{"formula": "tetragonal Cs2PbCdBr2Cl4", "sg": "#123", "xc": "PBE", "volume [Å³/atom]": 35.6}